Calculated properties

## Si-centred dangling bond with three O neighbours near the interface between nitrided SiO₂ and Si₀.₇₅Ge₀.₂₅(110) strained to Si, 6.1 Å into the amorphous SiO2 from interface 1, total charge 0, reaction: Si• + HF → Si-F + H
HISS results
remark: one path at one site in one model; the released atom ends up bonded, not free; not checked against measurements
reverse barrier: 2.80 eV

## amorphous HfO₂ with 6.7 F/nm², etch step *HfF4 + HF(g) → *HfF4-F + H (on 1 O), where F is shared with Hf (HF splitting its H-F bond), 1.19 nm² cell, Hf site starting with 1.96, 2.03 and 2.03 Å bonds to O and 2.16, 2.18, 2.25 and 2.43 Å bonds to F
RPBE//r2SCAN+rVV10 results
remark: not checked against measurements; a barrierless path may exist; a higher saddle may lie on the way; one patch of a glass that a learned potential made; one site of one small amorphous model; other bonds change too; the product isn't quite the equation's; the saddle covers only a later part of the step; the saddle covers only part of the step; the surface is metastable, as it has a lower form
reverse barrier: 0.00 eV

## Si dangling bond back-bonded to three C atoms near the SiO₂/4H-SiC(11̄00) interface, 0.2 Å into the 4H-SiC from interface 1, total charge 0, reaction: Si• + H2O → Si-OH + H
r2SCAN+rVV10 results
remark: one path at one site in one model; the products have a lower arrangement; not checked against measurements
reverse barrier: 0.63 eV
reaction energy (final less initial state): 0.40 eV

## α-cristobalite SiO₂(101) surface with 4.9 single silanols/nm², etch step (*O)3SiF + HCl(g) + NH3(g) → (*O)2SiClF + *OH + NH3(g) (HCl breaking the Si-O back bond, with NH3 as the proton's relay), simulation cell of 1.63 nm²
HSE06-D3(BJ)//r2SCAN+rVV10 with a CCSD(T) cluster correction results
remark: r2SCAN+rVV10 missed its lab check on barriers; a higher saddle may lie on the way; the product is barely a minimum; the saddle covers only a later part of the step; the saddle covers only part of the step
reverse barrier (from the adsorbed products): 0.07 eV

## adsorbate-free GaSb(110), reaction As(CH3)3(g) → As(CH3)2* + CH3* (dissociative adsorption; As(CH3)2 goes to the Sb atom and CH3 to the Ga atom) at two bonded surface atoms (bare Ga and bare Sb), A = 1.58 nm² per surface cell
RPBE//r2SCAN+rVV10 results
remark: r2SCAN+rVV10 missed its lab check on barriers; a lower path may exist; one fragment hasn't reached its own site; other bonds change too
reverse barrier: 0.03 eV

## otherwise uncovered (112̄0) surface of InN, reaction CH3* + H* → CH4(g) (recombinative desorption) at two bonded surface atoms (In-CH3 and N-H), A = 1.40 nm² per surface cell
RPBE//r2SCAN+rVV10 results
remark: r2SCAN+rVV10 missed its lab check on barriers; a higher saddle may lie on the way; the saddle covers only a later part of the step; the saddle covers only part of the step; the surface rearranged as it relaxed
reverse barrier (from the adsorbed products): 1.01 eV

## Si(100)-(2×1), with one Br on each dimer atom, etch step (*Si)2(*SiBr)SiBr + F(g) → (*Si)2SiBrF + *SiBr• (F• breaking the Si-Si dimer bond), 1.18 nm² cell
rev-vdW-DF2//r2SCAN+rVV10 results
remark: r2SCAN+rVV10 missed its lab check on barriers; a barrierless path may exist; a lower path may exist; its electronic state is in doubt; other bonds change too; semilocal DFT tends to lower or remove radicals' barriers; the etchant has already bound at the start; the path was followed in a higher electronic state; the saddle covers only part of the step; the saddle may be that of another motion
reverse barrier: 0.28 eV

## Si dangling bond back-bonded to three O atoms near the Si(001)/SiO₂ interface, model 3, 3.6 Å into the amorphous SiO2 from interface 2, total charge 0, reaction: Si• + H2O → Si-OH + H
DFT-HSE06 results
remark: one path at one site in one model; the bonds that change differ from those named; the products have a lower arrangement; not checked against measurements
reverse barrier: 0.85 eV

## clean InP(110), reaction In(CH3)3(g) → In(CH3)2* + CH3* (dissociative adsorption; In(CH3)2 goes to the P atom and CH3 to the In atom) at two top atoms that face each other across a trough (bare In and bare P), 1.47 nm² cell
RPBE//r2SCAN+rVV10 results
remark: r2SCAN+rVV10 missed its lab check on barriers; a barrierless path may exist; a higher saddle may lie on the way; a lower path may exist; the saddle covers only a later part of the step; the saddle covers only part of the step; the saddle may be that of another motion
reverse barrier: 0.07 eV

## a Si dangling bond (backed by two Si and one O) near the interface of HfSiO4 on Si(001), 0.6 Å into the Si from interface 2, the lower (001) face of Si against HfSiO4, total charge +1, reaction: Si-H → bare Si + H in a nearby bond
HISS results
remark: one path at one site in one model; the products have a lower arrangement; the same calculation in HSE06 missed its lab check
reverse barrier: 0.59 eV

## pristine ZrN(100) surface, etch step *NH2 + *NH → *N + NH3(g) (NH3 forming from NH2 and a neighbouring NH; once the site has reacted with 3 HCl), surface area of 1.36 nm² per cell
RPBE//r2SCAN+rVV10 results
remark: not checked against measurements; a higher saddle may lie on the way; its electronic state is in doubt; the initial surface may have a lower form; the saddle covers only a later part of the step; the saddle covers only part of the step
reverse barrier (from the adsorbed products): 1.39 eV

## NH₂/NH-terminated β-Si₃N₄(0001) (6.0 NH₂/nm², 6.0 NH/nm²), etch step (*N)2(*NH)Ge(NH2) + HCl(g) → (*N)2(*NH)GeCl + NH3(g) (HCl replacing NH2; Ge in place of the reacting Si atom), simulation cell of 1.50 nm²
HSE06-D3(BJ)//r2SCAN+rVV10 with a ωB97M-V cluster correction results
remark: r2SCAN+rVV10 missed its lab check on barriers; a higher saddle may lie on the way; the saddle covers only a later part of the step; the saddle covers only part of the step
reverse barrier (from the adsorbed products): 1.25 eV

## hydroxylated Y₂O₃(111) (bixbyite) with 3.1 μ-OH per nm², reaction O-H* + O-Y(MeCp)2* → (O)2Y(MeCp)* + MeCpH (later ligand exchange; following O-H* + Y(MeCp)3 → O-Y(MeCp)2* + MeCpH; the grafted Y is bonded to one O and one OH of the surface), in-plane supercell area of 1.94 nm²
r2SCAN+rVV10 results
remark: this method missed its lab check on barriers
reverse barrier (from the adsorbed products): 0.16 eV

## F-terminated Ge(110) with one F per top-layer Ge atom, etch step (*Ge)GeF3 + Br(g) → *Ge• + GeBrF3(g) (Br• breaking the last Ge-Ge back bond; once the site has reacted with 2 F2), surface area of 1.36 nm² per cell
r2SCAN+rVV10 results
remark: this method missed its lab check on barriers; other bonds change too; semilocal DFT tends to lower or remove radicals' barriers
reverse barrier (from the adsorbed products): 2.17 eV
overall barrier (largest rise from any state to a later one, desorption included): 0.64 eV

## amorphous Si2N2O with 1.7 NH2, 3.4 OH and 3.4 NH per nm², reaction NH2* + H2S → SH* + NH3 (surface group's replacement), in-plane supercell area of 1.18 nm²
RPBE//r2SCAN+rVV10 results
remark: not checked against measurements; a higher saddle may lie on the way; its edge-sharing tetrahedra may be unusually reactive; one patch of a glass that a learned potential made; the by-product is still bonded
reverse barrier (from the adsorbed products): 0.12 eV

## a-Al₂O₃/a-SiO₂ interface with a nearby oxygen vacancy, 0.9 Å into the amorphous SiO2 from interface 1, total charge 0, reaction: Si-Si + a free H atom → Si• + H-Si, or a bridge of H
HISS results
remark: one path at one site in one model; not checked against measurements
reverse barrier: 0.33 eV